orthorhombic ordered Mg$_{0.5}$Zn$_{0.5}$S$_{0.75}$Se$_{0.25}$ in Amm2, (100) plane strained biaxially by +1% by GGA-PBE => mean electron mass 0.19 m_e
monoclinic La1 O4 Ta1 in P2/c by GGA-PBEsol => mean electron mass 1.60 m_e
zinc-blende AlAs, strained +4.5% in shear between [001] and [110] by mBJ => mean electron mass 0.36 m_e; vs lab value: unstrained AlAs (F-43m): electron mass 0.71 m_e (density-of-states, X minimum)
γ-WO$_3$, uniaxial strain ∥ [001]: +1.6%, transverse dimensions constant by GGA-PBE (remark: doubtful: a control may not isolate what it is meant to, or may not be quite as described) => mean electron mass 0.35 m_e; vs lab value: unstrained WO3 (P21/c): electron mass 0.9 m_e (298 K, approximate value)
monoclinic ordered In$_{0.5}$Ga$_{0.5}$N in Cm, uniaxial strain ∥ [001]: -4.5%, transverse dimensions constant by r2SCAN+D3(BJ) => mean electron mass 0.11 m_e
InAl3O6 in R3, +1.5% biaxial strain in the (10-10) plane, other dimensions held by GGA-PBEsol => mean electron mass 0.33 m_e
rhombohedral Lu1 S1 Se1 Tl1 in R3m by GGA-PBE => mean electron mass 0.99 m_e
Sr2SeSO2 in R3m by GGA-PBEsol => mean electron mass 0.61 m_e
GaAl2PAs2 in Cm, -0.75% biaxial strain in the (001) plane by r²SCAN => mean electron mass 0.34 m_e
orthorhombic ordered Ba$_{0.5}$Ca$_{0.5}$H$_2$ in Pmn2$_1$ by GGA-PBEsol => mean electron mass 1.16 m_e
cubic Fe1 Sb1 V1 in F-43m, in the unit cell of NbFeSb by MS2 (remark: doubtful: the cells may be in different spin or electronic states, so their differences needn't come from the stated change) => mean electron mass 0.45 m_e
rhombohedral O8 Si3 Ti1 in R-3m, -2.25% (11-20) biaxial strain, out-of-plane dimension fixed by GGA-PBEsol => mean electron mass 3.01 m_e
tetragonal Bi1 Na1 O6 Zr2 in P4/mmm by GGA-PBEsol => mean electron mass 0.41 m_e
tetragonal ordered SrHf$_{0.5}$Ti$_{0.5}$O$_3$ in I4/m, +1% [110] uniaxial strain by GGA-PBE (remark: doubtful) => mean electron mass 0.80 m_e
SiO2 in P6222 by MS2 => mean electron mass 0.52 m_e; vs lab value: SiO2 (amorphous): electron mass 0.5 m_e (film, tunnelling effective mass, thermally grown thin oxide, Fowler-Nordheim tunnelling)
rhombohedral Pb1 Se1 Te1 Zn1 in R3m by WC => mean electron mass 0.45 m_e
rhombohedral ordered Na$_{0.5}$Li$_{0.5}$TaO$_3$ in R3 by GGA-PBE => mean electron mass 0.90 m_e
rhombohedral Al1 Lu1 O3 in R3c by LDA => mean electron mass 0.40 m_e
Ga2LuAlO6 in R3 by GGA-PBEsol => mean electron mass 0.31 m_e
tetragonal Ba2 Ga1 O6 Ta1 in P4/mmm by LDA (remark: doubtful) => mean electron mass 0.41 m_e
trigonal ordered MoSe$_{1.5}$Te$_{0.5}$ in P3m1, uniaxial strain ∥ [11-20]: +1%, transverse dimensions constant by vdW-DF-C09 (remark: doubtful) => mean electron mass 0.57 m_e
orthorhombic Ag1 Cu3 O2 in Cmce by GGA-PBE => mean electron mass 1.46 m_e
Ga3PAsSb in Imm2 by revPBE+D3(BJ) => mean electron mass 0.05 m_e
trigonal Ge2 Sb1 Sc1 Te5 in P3m1 by LDA => mean electron mass 0.26 m_e
Mo4Se4TeS3 in Cm, +3% uniaxial strain along [100] by r2SCAN+D3(BJ)-ATM => mean electron mass 0.60 m_e
monoclinic Al5 As1 In1 Sb5 in Cm, in the unit cell of InGa$_5$AsSb$_5$ by GGA-PBE => mean electron mass 0.06 m_e
monoclinic Cu1 I1 Te2 in P2$_1$/c by r²SCAN => mean electron mass 0.76 m_e
tetragonal O6 Pb2 Sc1 Ta1 in P4/mmm by LDA (remark: doubtful) => mean electron mass 0.43 m_e
HfSi5C6 in P3m1 by SCAN => mean electron mass 0.99 m_e
GeSiO4 in P63 by GGA-PBEsol => mean electron mass 0.55 m_e
hexagonal Y$_2$O$_2$S, +2% (11-20) biaxial strain, out-of-plane dimension fixed by GGA-PBEsol => mean electron mass 0.65 m_e
Hf2ZrTiO8 in Pmm2 by GGA-PBEsol (remark: doubtful) => mean electron mass 3.15 m_e